Simulation summary

| Compound | Space group | Theory | Result |
|---|---|---|---|
| CsNaMg2Bi2 | No. 99 | r2SCAN+rVV10 shifted to the HSE06 gap | long-wavelength limit of the optical refractive index n_∞ 3.06; ε_∞ 9.39; real part of the complex refractive index at 589 nm 3.72; long-wavelength refractive-index anisotropy 0.187; double refraction for 589 nm light 0.033; lowest photon energy with direct absorption coefficient α_dir ≥ 1 μm⁻¹ 0.81 eV |
| MnRh3Ir12 | P4/mmm | DFT (r2SCAN) | V/N 14 Å³ per atom |
| InVO4 (indium vanadate) | No. 30 | DFT (r2SCAN) | 2p orbital population per O atom (occupied states) 4.8; occupied O 2p band centre relative to the VBM -2.32 eV |
| Tl3CeAc2Te6 | No. 12 | r2SCAN+rVV10 | 6d orbital population per Ac atom (occupied states) 1.9; 5f orbital population per Ac atom (occupied states) 0.4; occupied Ac 5f band centre relative to the VBM -2.97 eV; 5s orbital population per Te atom (occupied states) 1.7; occupied Te 5s band centre relative to the VBM -10.49 eV; 5p orbital population per Te atom (occupied states) 4.5 |
| Sc4BiAsTe2 | No. 10 | DFT (r2SCAN) | reflectivity at 450 nm 35 %; reflectivity at 550 nm 34 %; reflectivity at 633 nm 35 %; reflectivity at 650 nm 35 % |
| CuMnGaS3 | No. 8 | DFT (r2SCAN) | hole effective mass along the b axis 0.48 m_e; effective mass of holes at 3° to the c-axis 3.4 m_e; hole effective mass at 3° from the normal to the bc plane 35 m_e |
| Mg2AgGe | P4/mmm | DFT (r2SCAN) | dip position in the reflection spectrum 480 nm; R at the reflectance dip 69 % |
| Sc3MgC | No. 194 | DFT (r2SCAN) | Re(ε) at 633 nm 0.62; imaginary part of the dielectric function at 633 nm 13 |